bare monoclinic ZrO2(-111), O atom (bonded to H and O; donating an H bond to O) of intact adsorbed H2O2, coverage 0.75 per nm² by r2SCAN ΔSCF on r2SCAN+rVV10 geometries (remark: not checked against measurements; at best metastable, as a reacted form is lower; less sure, as electrons probably drifted into a level that the hole pulls down) => shift in oxygen 1s binding energy from that of oxygen bonded to hydrogen and oxygen in H$_2$O$_2$ vapor -2.74 eV, final-state term of the O 1s core-level binding energy shift relative to the free H$_2$O$_2$ molecule, O bonded to H and O -2.57 eV